{"compound": "monoclinic HfO2", "space_group": "P21/c", "system": "Mg on Hf's site next to a vacancy of O, charge +1, spin 1/2, on the O site with 3 Hf at a mean 2.08 Å, about C1 symmetry, nucleus: O with 1 Mg at 2.18 Å and 2 Hf at 2.18 to 2.28 Å, with the most spin", "method": "DD-PBE0 on HSE06 geometries", "remark": "this charge is never the stable one", "isotropic ¹⁷O hyperfine coupling a [MHz]": -42.6, "axial ¹⁷O hyperfine coupling b (A∥ = a + 2b) [MHz]": -122, "quadrupole coupling eQVzz/h of ¹⁷O [MHz]": -13.9, "net spin on the atom (in its Voronoi cell) [electrons]": 0.813}
{"compound": "α-quartz silica", "system": "N_O–Mg_Si, charge -1, spin 1, about C1 symmetry, nucleus: O with 1 Si at 1.56 Å and 1 Mg at 1.86 Å, 2.85 Å from the atom with the most spin", "method": "PBEsol on HSE06 geometries", "isotropic ¹⁷O hyperfine coupling a [MHz]": -8.01, "axial ¹⁷O hyperfine coupling b (A∥ = a + 2b) [MHz]": -6.05, "quadrupole coupling eQVzz/h of ¹⁷O [MHz]": -2.12, "net spin on the atom (in its Voronoi cell) [electrons]": 0.079}